Computed values

Ca6ZnGa5 in Cmmm | r2SCAN | avg. Bader charge (Ca): 1.30 e | avg. Bader charge (Zn): -1.07 e | avg. Bader charge (Ga): -1.35 e
TaHf3Sc4N8 in R-3m | r2SCAN | shear modulus G: 186 GPa | modulus of elasticity: 448 GPa | lateral contraction ratio ν: 0.20 | crystallographic density Dx: 9.26 g/cm^3 | K: 252 GPa | elastic anisotropy (universal index): 0.04
VGaO3 in P2_1/m | r2SCAN+U shifted to the HSE06 gap | refractive index n (λ → ∞): 1.96 | clamped-ion dielectric permittivity ε(∞): 3.85 | refractive index at 589 nm: 2.00 | optical birefringence (λ → ∞): 0.068 | birefringence at 589 nm: 0.077 | reciprocal dispersive power: 31
HoPrH2Br4 in P-6m2 | r2SCAN+rVV10 (remark: 4f levels left out) | energy above the convex hull: 16 meV atom⁻¹ | crystallographic density Dx: 5.65 g/cm^3
Ru2CaSrO6 in Pmc2_1 | r2SCAN | NN Ru–O separation: 1.97 Å | NN Ca–O separation: 2.35 Å | NN Sr–O separation: 2.44 Å
TaZr3Te8 in R-3m | r2SCAN+rVV10 | intensity reflection coefficient at 450 nm: 26 % | intensity reflection coefficient at 550 nm: 25 % | intensity reflection coefficient at 633 nm: 36 % | intensity reflection coefficient at 650 nm: 39 %
C10H10BrNS in P-1 | r2SCAN+rVV10 | S NQCC (absolute value): 27.6 MHz | position of the highest-frequency peak in the sulfur NQR spectrum: 14.3 MHz | electric field gradient (EFG) Vzz at bromine nuclei: 3.39 ×10²¹ V/m² | bromine electric field gradient (EFG) asymmetry parameter: 0.23 | Br NQCC (absolute value): 25.3 MHz | position of the highest-frequency peak in the bromine NQR spectrum: 12.8 MHz
YbNa4Ge2Se6 in C2 | r2SCAN | mean atoms-in-molecules (AIM) basin volume for Na: 9.9 Å3 | mean atoms-in-molecules (AIM) basin volume for Yb: 17.6 Å3 | mean atoms-in-molecules (AIM) basin volume for Ge: 16.6 Å3 | mean atoms-in-molecules (AIM) basin volume for Se: 39.2 Å3
LiNaPo in P4/nmm | r2SCAN shifted to the HSE06 gap + SOC | computed excess of the optical onset over the energy gap: 0.16 eV | direct optical absorption onset E_onset at 10 μm⁻¹: 2.78 eV | α_dir(589 nm): 5.1 per μm | photovoltaic efficiency limit of a 0.5 μm film from direct optical transitions: 28.7 %
CuMg2InS4 in I-42m | r2SCAN shifted to the HSE06 gap | refractive index n (λ → ∞): 2.25 | clamped-ion dielectric permittivity ε(∞): 5.05 | refractive index at 589 nm: 2.41 | optical birefringence (λ → ∞): 0.071 | birefringence at 589 nm: 0.116 | direct optical absorption onset E_onset at 1 μm⁻¹: 2.44 eV
Pt3MnY2Ge4 in P-4m2 | r2SCAN | plasma frequency ωp: 3.06 eV | root-mean-square Fermi velocity: 4.90 ×10⁵ m/s | product of resistivity and mean free path: 26.9 ×10⁻¹⁶ Ω m² | minimum plasma frequency: 2.74 eV | largest intraband plasma frequency: 3.21 eV | best-axis ρλ: 25.3 ×10⁻¹⁶ Ω m²
Co4BiO8 in C2/m | HSE06 | computed smallest valence-to-conduction band separation at the same k-point: 2.00 eV
Ac3YK4O8 in R-3m | r2SCAN | me*: 0.45 m₀
Sr2PtO8H8 in P2_1/c | r2SCAN | NN O–H separation: 0.97 Å | NN Pt–O separation: 2.02 Å | NN Sr–O separation: 2.49 Å
NdPrGeI2 in P3m1 | r2SCAN+rVV10 (remark: 4f levels left out) | energy above the convex hull: 2 meV atom⁻¹ | crystallographic density Dx: 5.69 g/cm^3 | formation energy with SOC: -1.426 eV/atom
MoGaScO6 in P4_2nm | r2SCAN | formation energy: -2.53 eV/atom
C5H6N2O5 in P-1 | r2SCAN+rVV10 | formation energy: -0.71 eV/atom
YSbAs2 in Pm | r2SCAN+rVV10 | C46: 4.7 GPa
HgCl2 in Pnma | r2SCAN+rVV10 shifted to the HSE06 gap | direct optical absorption onset E_onset at 1 μm⁻¹: 4.57 eV | computed excess of the optical onset over the energy gap: 0.44 eV | direct optical absorption onset E_onset at 10 μm⁻¹: 5.04 eV | α_dir(589 nm): 0.00 per μm | photovoltaic efficiency limit of a 0.5 μm film from direct optical transitions: 0.0 %
RaSb2F12 in C2 | r2SCAN+rVV10 | electric field gradient (EFG) Vzz at radium nuclei: 7.28 ×10²¹ V/m² | radium electric field gradient (EFG) asymmetry parameter: 0.80 | electric field gradient (EFG) Vzz at antimony nuclei: 2.19 ×10²¹ V/m² | antimony electric field gradient (EFG) asymmetry parameter: 0.78 | Sb NQCC (absolute value): 28.8 MHz | position of the highest-frequency peak in the antimony NQR spectrum: 7.90 MHz
Sc8Ge3Te4S in R-3m | r2SCAN | DOS(EF) (with SOC): 0.33 per eV per atom
AlPt2Mg3 in Fd-3m | r2SCAN | bulk modulus: 109 GPa
Ga6V2Hf3 in Pmmn | r2SCAN | largest sphere-integrated spin magnetisation: 1.54 Bohr magnetons | average spin splitting within 1 eV below the valence band maximum: 0.041 eV | mean spin-splitting energy over the first 1 eV of the unoccupied bands: 0.072 eV | maximal spin polarization P of the charge current: 10 % | energy change from the most favourable altermagnetic order to the most favourable competing order: 18 meV per magnetic atom
Sn2ZnO5 in Cmcm | HSE06 | computed electronic band gap: 2.74 eV